Crystal, Space group, Case, Theory, Remark, Result
Mg3CdWO6, R3m, -, GGA-PBEsol, -, cell volume per atom 12.6 Å3/atom
Na2SrMnP2O8, P-3m1, -, GGA-PBEsol, -, cell volume per atom 12.1 Å3/atom
Rb2K2AuBr2Cl, P2/m, -, PET-OMat-S (machine-learned potential), -, ΔE_f -1.52 eV atom⁻¹
Ga3AlPSb3, R3m, "(0001) biaxial strain, ε = +1%", r2SCAN meta-GGA, -, cell volume per atom 27.2 Å3/atom
GaAl4As4Sb, Imm2, +1.5% biaxial strain in the (001) plane, GGA-PBEsol, -, directionally averaged hole effective mass (harmonic mean) 0.201 m_e; strain energy 3.253 meV/atom; mean in-plane stress σ_∥ (positive = tensile) 1.448 GPa
C2N2Se3, Pnma, -, PBE0, -, computed minimum vertical band gap 3.688 eV
Co2NiGa3, P4/mmm, -, MACE-MPA-0 (machine-learned potential), doubtful: it relaxed to a cell whose proportions differ from the given one's by over 8%, Voigt–Reuss–Hill shear modulus 61.07 GPa; E_Hill 163.4 GPa; single-crystal elastic constant C11 213.0 GPa; single-crystal elastic constant C12 146.9 GPa; single-crystal elastic constant C13 145.7 GPa; single-crystal elastic constant C33 207.2 GPa
Rb2AgBiF6, Fm-3m, -, DD-r2SCANH, -, computed minimum vertical band gap 6.952 eV; median energy of optical excitations 14.50 eV
C2H6Hg2O6S2, C2/c, P = 6 GPa, DD-RSH-CAM, -, computed E_g 5.60 eV
TaNb2Si6, C222, -, r2SCAN meta-GGA, -, length of lattice vector a 4.789 Å; lattice parameter b 8.296 Å; lattice constant c 6.573 Å; density 6.808 g/cm³; ⟨d_NN⟩ 2.572 Å
Au7Cu2, C2/m, -, r2SCAN meta-GGA, -, cell volume per atom 16.3 Å3/atom
hafnon (HfSiO4), -, under uniaxial strain of +0.5% in the [001] direction, GGA-PBEsol, -, strain energy 0.312 meV/atom; σ_uniaxial (tensile > 0) 1.965 GPa
Pd5Zn3, Cmmm, "(010) biaxial strain, ε = -3%", GGA-PBEsol, -, cell volume per atom 13.6 Å3/atom
Ga2BN3, Imm2, P = 2.5 GPa, GGA-PBEsol, -, computed E_g 2.80 eV
WTa5Al2, P-4m2, -, EAM (force field), without LO-TO splitting, ω_max(Γ) 259 cm⁻¹
Pb3CdSe4, I4/mmm, at 2 GPa, M06-SX, -, computed minimum vertical band gap 0.636 eV
ScTlS2O8, P-3m1, -, HSE06 hybrid DFT, -, computed E_g 6.23 eV
Sn3S5Te, P31m, -, rev-vdW-DF2, -, single-crystal elastic constant C33 25.33 GPa; single-crystal elastic constant C44 9.43 GPa; isotropic Poisson ratio (VRH) 0.253
Al7P2As3Sb2, Cm, -, GGA-PBEsol, -, average electron effective mass 0.33 m_e
C16H48Ge4Tl2P2, P-1, -, rVV10, doubtful: the cell isn't fully relaxed, cell volume per atom 10.3 Å3/atom
Ba2Mn2Rh2As3P, C2, -, r2SCAN meta-GGA, -, shortest Rh–neighbor distance in the first coordination shell 2.264 Å; maximum first-shell bond length around rhodium 2.390 Å
Mg3Cu4Al, I4/mmm, -, r2SCAN meta-GGA, -, bulk modulus 88 GPa
KV2S2O, P4/mmm, "(001) biaxial strain, ε = -0.8%", HSE03, -, magnetization M 0.00 μB/atom
Pb2SnS3, Pmmn, "(001) biaxial strain, ε = +0.5%", r2SCAN meta-GGA, -, strain energy 0.478 meV/atom; mean in-plane stress σ_∥ (positive = tensile) 0.664 GPa